{"formula": "Nb3Mo2VC2N4", "sg": "Cm", "xc": "HSE06", "density of states within about 0.4 eV of the Fermi energy [states/eV per atom]": 0.257}
{"formula": "Ba-Mg-Ag compound BaMg6Ag4", "sg": "P-6m2, hexagonal", "case": "under +6.75% shear between [11-20] and [0001]", "xc": "r2SCAN", "density of states within about 0.4 eV of the Fermi energy [states/eV per atom]": 0.503, "E(ε) − E(0) [meV/atom]": 5.071, "σ_shear [GPa]": 1.187}
{"formula": "Hf6CN5", "sg": "C2/m, monoclinic", "case": "-2.4% uniaxial deformation along [010], cell otherwise fixed", "xc": "PBEsol", "density of states within about 0.4 eV of the Fermi energy [states/eV per atom]": 0.255, "uniaxial stress (+ tensile, − compressive) [GPa]": -13.43}
{"formula": "Nb-W-Mo compound NbW2Mo8", "sg": "C2/m, monoclinic", "case": "+2.4% biaxial strain in (001), no Poisson relaxation", "xc": "PBEsol", "density of states within about 0.4 eV of the Fermi energy [states/eV per atom]": 0.587, "E(ε) − E(0) [meV/atom]": 31.34, "half-trace of the in-plane stress tensor (compression negative) [GPa]": 13.44}
{"formula": "Pt2CoPdNi4Si4", "sg": "Amm2, orthorhombic", "case": "ε_biax = +1% in the (001) plane", "xc": "r2SCAN", "density of states within about 0.4 eV of the Fermi energy [states/eV per atom]": 0.355, "E(ε) − E(0) [meV/atom]": 2.338, "half-trace of the in-plane stress tensor (compression negative) [GPa]": 3.002}
{"formula": "PbRuO3", "sg": "Pnma", "case": "at 2 GPa", "xc": "r2SCAN", "density of states within about 0.4 eV of the Fermi energy [states/eV per atom]": 0.351, "spin polarization around the Fermi energy [%]": -64.20, "maximum atom-resolved spin moment [μ_B]": 1.205}
{"formula": "hafnium molybdenum vanadium nitride (HfMo3V2N6)", "sg": "P3m1, trigonal", "xc": "PBEsol", "density of states within about 0.4 eV of the Fermi energy [states/eV per atom]": 0.428}
{"formula": "Zn3SnPb2As3Sb3", "sg": "Cm, monoclinic", "xc": "optB88-vdW", "density of states within about 0.4 eV of the Fermi energy [states/eV per atom]": 0.131}